HfF₄(100) slab with one more HfF₄ unit, reaction HfBr2* + 2 F* → HfF2Br2(g) at the added Hf atom (originally bonded to 6 F), periodic surface cell, 1.52 nm² in area by rev-vdW-DF2//r2SCAN+rVV10 (remark: not checked against measurements) => desorption energy (E_des) of the etch product 1.28 eV
aluminum oxide Al₂O₃, recoiling O atom, α-Al2O3 structure type, 4 coordinating Al atoms, supercell of 190 atoms at 0 K, launched along [1 -0.64 -0.36 -0.5] with 32.6 eV of kinetic energy, 54° from the vector to a coordinating atom, O atom 2.6 Å ahead lying 0.7 Å off the recoil line, individual trajectory by RPBE on r2SCAN geometries (remark: not checked against measurements) => excess energy of the relaxed damaged cell over the undamaged cell 10.89 eV
an O vacancy holding one H in amorphous In-Ga oxide (In:Ga = 2:1), mean over sites by HSE06 (remark: a learned potential made the glass; not checked against measurements; leaves out levels buried in the valence band, so may be too shallow; some of its traps are shallow in r2SCAN, and may ionise in a larger cell) => occupied defect Kohn–Sham eigenvalue relative to the CBM, charge -1 -0.67 eV
pristine tetragonal SrTiO₃(001) with SrO termination, etch step *OH + *OH → *O + H2O(g) (H2O forming from OH and a neighbouring OH; once the site has reacted with 2 HCl), periodic surface cell, 1.21 nm² in area by HSE06-D3(BJ)//r2SCAN+rVV10 (remark: not checked against measurements; the product is barely a minimum) => E_des of the gaseous product 1.05 eV
an isolated pair of neutral H and I atoms, lowest electronic state found, classical scattering by the repulsive part of the potential, by centre-of-mass energy by scalar-relativistic LDA (remark: not checked against measurements) => diffusion cross section at 100 eV 1.22 Å², diffusion cross section at 300 eV 0.567 Å², diffusion cross section at 1000 eV 0.210 Å², diffusion cross section at 3000 eV 0.0681 Å²
a-Si₃N₄ with 4.3 NH₂/nm² and 4.3 NH/nm², reaction N-H* + SiMe3(NHSiMe3) → N-SiMe3* + SiMe3(NH2) (SiMe3(NHSiMe3) = hexamethyldisilazane), 10 Pa gas pressure, 1.16 nm² cell by transition-state theory on ωB97M-V//r2SCAN+rVV10 (remark: not checked against measurements; its edge-sharing tetrahedra may be unusually reactive; one patch of a glass that a learned potential made; the slab has a lower form) => Arrhenius activation energy for desorption of the gaseous product at 250 °C 0.74 eV, base-10 logarithm of the product desorption rate constant in s⁻¹ at 250 °C 11.2
extra gallium atom in CH₂-bridged organosilicate glass (SiCOH) with a CH₂ bridge fraction of 0.25, charge state q = 0, lowest-energy site per supercell, averaged over supercells by HSE06 on r2SCAN geometries (remark: not checked against measurements; the glass is a bond-switching model) => formation energy with μ_Ga set to the energy of an isolated Ga atom -0.18 eV
cleavage of the Zn–O bond of the Zn(OH)(H₂O)₂–OZn(OH)(H₂O)₂ cluster by H₂SO₄ in aqueous solution (model of In, Ga, Zn or Sn oxide, e.g. IGZO or ITO), microsolvated by 3 additional H2O, c(preassociated etchant) = 1 mol/L, entering ligand first adds to the metal center by LC-ωPBE-D3(BJ)/SMD//B3LYP-D4 (remark: this method missed its lab check; the metal has fewer neighbors than in many solids, so may react far more easily than its film; the metal may hold too few waters; ωB97M-V's barriers on metals are below measured ones; forms with a further bridge, which can be much lower, were left out) => Gibbs energy of activation at 25 °C taken as the largest increase from the reactants or any preceding minimum 35.2 kJ/mol, log10(k_Eyring/s⁻¹) per bond at 25 °C with 1 mol/L pre-associated etchant 6.6
near-interface Si dangling bond (three Si–C back bonds) in SiO₂/4H-SiC(11̄00) after F addition, interface 1, depth 0.3 Å on the 4H-SiC side by HISS (remark: one site in one model; shallow levels aren't counted; a lower structure may be missing) => stable charge state q for all Fermi levels in the 4H-SiC gap 0.00 e
O2 adsorbed on Rh(111) precovered with 9.9 O per nm², 1.01 nm² cell by optB88-vdW//rev-vdW-DF2 (remark: the same calculation in rev-vdW-DF2 missed its lab check on clean surfaces; the layer rearranges into a higher form than its reference, and a lower one may exist; an adsorbed state may be short-lived; the search may have missed a lower arrangement of the layer) => change in adsorbate binding energy from the clean surface (positive = weakened, negative = strengthened) 1.30 eV
NbI₃ on Si-terminated NbSi₂(101̄2) by detailed balance with unit sticking on optB88-vdW//rev-vdW-DF2 (remark: the same calculation in rev-vdW-DF2 missed its lab check on binding energies; the surface itself rearranges) => desorption rate constant at 200 °C, log10(k/s⁻¹) -32.7, desorption rate constant at 300 °C, log10(k/s⁻¹) -23.7, desorption rate constant at 400 °C, log10(k/s⁻¹) -17.4
wurtzite AlN with substitutional Ca on 18.8% of cations, charge-compensated by N vacancies on 6.25% of the N sublattice, unstressed single-domain crystal, disorder represented by a single Al₃₉Ca₉N₄₅ quasirandom cell by HSE06 (remark: not checked against measurements) => stiffness matrix element C11 270 GPa, stiffness matrix element C12 121 GPa, stiffness matrix element C13 95 GPa, stiffness matrix element C33 220 GPa, stiffness matrix element C44 89 GPa